First-principles data

We ran r²SCAN+rVV10 on C20H26O16Zn2 (P-1, no. 2) and found that its B/G is 2.77, its longitudinal sound velocity is 4.78 km s⁻¹, its transverse wave speed c_T is 2.36 km s⁻¹, its average acoustic velocity is 2.65 km s⁻¹, its Debye temperature (Θ_D) is 382 K and its minimum lattice thermal conductivity κ_min is 1.2 W/m-K.
When CaPd7As2 (I4/mmm, no. 139) is calculated with r²SCAN (remark: metallic, and in good metals electrons carry most of the heat), the B/G is 3.59, the longitudinal sound velocity is 4.40 km s⁻¹, the transverse wave speed c_T is 1.98 km s⁻¹, the average acoustic velocity is 2.24 km s⁻¹, the Debye temperature (Θ_D) is 259 K and the minimum lattice thermal conductivity κ_min is 0.71 W/m-K.
We ran r²SCAN on ScPd9Zn2 (P4/mmm, no. 123) (remark: metallic, and in good metals electrons carry most of the heat) and found that its B/G is 3.78, its longitudinal sound velocity is 4.61 km s⁻¹, its transverse wave speed c_T is 2.04 km s⁻¹, its average acoustic velocity is 2.30 km s⁻¹, its Debye temperature (Θ_D) is 278 K and its minimum lattice thermal conductivity κ_min is 0.80 W/m-K.
When La5BiSe4 (Immm, no. 71) is calculated with r²SCAN+rVV10 (remark: metallic, and in good metals electrons carry most of the heat), the B/G is 1.98, the longitudinal sound velocity is 4.13 km s⁻¹, the transverse wave speed c_T is 2.27 km s⁻¹, the average acoustic velocity is 2.53 km s⁻¹, the Debye temperature (Θ_D) is 243 K and the minimum lattice thermal conductivity κ_min is 0.50 W/m-K.
When BaPd2Sn (P63/mmc, no. 194) is calculated with r²SCAN (remark: metallic, and in good metals electrons carry most of the heat), the B/G is 2.50, the longitudinal sound velocity is 3.48 km s⁻¹, the transverse wave speed c_T is 1.78 km s⁻¹, the average acoustic velocity is 1.99 km s⁻¹, the Debye temperature (Θ_D) is 200 K and the minimum lattice thermal conductivity κ_min is 0.45 W/m-K.
We ran r²SCAN on ZrAgAu (P21/m) (remark: metallic, and in good metals electrons carry most of the heat) and found that its B/G is 4.09, its longitudinal sound velocity is 3.92 km s⁻¹, its transverse wave speed c_T is 1.68 km s⁻¹, its average acoustic velocity is 1.90 km s⁻¹, its Debye temperature (Θ_D) is 213 K and its minimum lattice thermal conductivity κ_min is 0.58 W/m-K.
When Ca2Rh4GeSb3 (P-4m2, no. 115) is calculated with r²SCAN (remark: metallic, and in good metals electrons carry most of the heat), the B/G is 3.30, the longitudinal sound velocity is 4.57 km s⁻¹, the transverse wave speed c_T is 2.12 km s⁻¹, the average acoustic velocity is 2.39 km s⁻¹, the Debye temperature (Θ_D) is 261 K and the minimum lattice thermal conductivity κ_min is 0.66 W/m-K.
When Ho2Ni2In (Cmmm, no. 65) is calculated with r²SCAN (remark: metallic, and in good metals electrons carry most of the heat), the B/G is 2.16, the longitudinal sound velocity is 3.87 km s⁻¹, the transverse wave speed c_T is 2.07 km s⁻¹, the average acoustic velocity is 2.31 km s⁻¹, the Debye temperature (Θ_D) is 255 K and the minimum lattice thermal conductivity κ_min is 0.61 W/m-K.
When SrMnO4 (P21/c, no. 14) is calculated with r²SCAN+U, the B/G is 2.16, the longitudinal sound velocity is 4.93 km s⁻¹, the transverse wave speed c_T is 2.64 km s⁻¹, the average acoustic velocity is 2.95 km s⁻¹, the Debye temperature (Θ_D) is 362 K and the minimum lattice thermal conductivity κ_min is 0.97 W/m-K.
We ran r²SCAN+rVV10 on La4SiAsSe2 (P2/m, no. 10) (remark: metallic, and in good metals electrons carry most of the heat) and found that its B/G is 1.70, its longitudinal sound velocity is 4.60 km s⁻¹, its transverse wave speed c_T is 2.64 km s⁻¹, its average acoustic velocity is 2.93 km s⁻¹, its Debye temperature (Θ_D) is 283 K and its minimum lattice thermal conductivity κ_min is 0.58 W/m-K.
When RhPS (P213, no. 198) is calculated with r²SCAN, the B/G is 1.50, the longitudinal sound velocity is 7.35 km s⁻¹, the transverse wave speed c_T is 4.37 km s⁻¹, the average acoustic velocity is 4.84 km s⁻¹, the Debye temperature (Θ_D) is 583 K and the minimum lattice thermal conductivity κ_min is 1.5 W/m-K.
We ran r²SCAN+U on Mn3O5 (P-1, no. 2) and found that its B/G is 2.41, its longitudinal sound velocity is 7.12 km s⁻¹, its transverse wave speed c_T is 3.68 km s⁻¹, its average acoustic velocity is 4.12 km s⁻¹, its Debye temperature (Θ_D) is 563 K and its minimum lattice thermal conductivity κ_min is 1.7 W/m-K.